First-principles data

PBEsol on HSE06 geometries run on AlN, Ca–Ca complex (Ca_Al–Ca_Al), 0 charge state, S = 1, near-C1 symmetry finished: net spin on all the Al atoms = 0.03 electrons, net spin on all the Ca atoms = 0.10 electrons, net spin on all the N atoms = 1.87 electrons
LAK on r2SCAN geometries run on amorphous indium-gallium oxide (3:1 In:Ga), Ga atom (bonded to 4 O; 3.64 Å from the defect) at an O vacancy (charge +2; the missing O was bonded to 3 In; nearest metals In at 2.2 Å, In at 2.3 Å, In at 2.4 Å, Ga at 3.6 Å and Ga at 3.8 Å) (remark: such values missed their lab check; a learned potential made the glass; includes a lasting rearrangement of the glass; the sign means little, as η is near 1) finished: quadrupole coupling C_Q of ⁷¹Ga = -12.4 MHz
HSE06 on r2SCAN geometries run on amorphous gallium-zinc oxide (5:1 Ga:Zn), O atom (bonded to 2 Ga and 1 Zn; 2.54 Å from the defect) at interstitial H (charge -1; as a hydroxyl; nearest metals Ga at 2.5 Å, Zn at 2.5 Å, Ga at 2.6 Å, Ga at 2.7 Å and Ga at 2.9 Å) (remark: such values missed their lab check; a learned potential made the glass; metals trap two of the electrons) finished: quadrupole coupling C_Q of ¹⁷O = 5.31 MHz
DFT (r2SCAN) run on CoSi2 (No. 225), Fe diffusing by the vacancy mechanism, on the Co sublattice, in a pair with one Co vacancy (remark: this method missed its lab check; an upper bound; a lower path may be missing) finished: activation energy of diffusion at a fixed vacancy concentration = 2.22 eV
hybrid DFT (HSE06) run on Ga dangling bond with N_3 back-bonding and an added S, near the SiO2/GaN interface on the polar faces, in the GaN, 0.7 Å away from interface 1 with SiO2, gallium face (0001) (remark: one site in one model; the passivant doesn't stay bonded at the defect; the defect moves or rebonds away from this site; its rebonding leaves an atom further out short of a bond; its depth differs with its charge; this method missed its lab check) finished: isotropic Ga-69 hyperfine coupling of the atom with the most spin (charge state +4) = 2927.8 MHz
r2SCAN+rVV10 run on α-cristobalite SiO2(101) surface with 4.9 single silanol groups/nm², reaction La-O-H* + Ti(OMe)4 → La-O-Ti(OMe)3* + MeOH (next cycle's ligand exchange; following O-H* + LaCp3 → O-La(C5H5)2* + CpH and then O-La(C5H5)2* + H2O → O-La(C5H5)(OH)* + CpH and then O-La(C5H5)(OH)* + H2O → O-La(OH)2* + CpH; the grafted La is bonded to two O and two OH of the surface), 1.63 nm² supercell (remark: the starting surface has a lower form) finished: zero-point correction to the activation barrier (from the adsorbed state) = -0.08 eV, zero-point correction to the transition-state energy (relative to the separated reactants) = -0.02 eV, zero-point correction to the adsorption energy before reaction = 0.05 eV, zero-point correction to the reaction energy (from the separated reactants to the separated products) = 0.04 eV
RPBE on r2SCAN geometries run on NbN (No. 187), manganese impurity atoms dissolved, chemical-potential range limited by precipitation of the pure elements or by vacancies forming spontaneously, without other compounds as competing phases (remark: not checked against measurements) finished: equilibrium activation energy of diffusion as an interstitial, from its most stable site (Nb-rich) = 7.19 eV, equilibrium activation energy of diffusion as an interstitial, from its most stable site (N-rich) = 9.10 eV
binary-encounter-Bethe (BEB) theory on G0W0 levels//ωB97X-D3(BJ) run on gaseous Ga(NH2), name: amidogallium (remark: not checked against measurements) finished: total electron-impact ionization cross section at 70 eV = 6.43 Å², total electron-impact ionization cross section at 100 eV = 6.25 Å², total electron-impact ionization cross section at 200 eV = 5.13 Å², total electron-impact ionization cross section at 500 eV = 3.24 Å², total electron-impact ionization cross section at 1000 eV = 2.07 Å²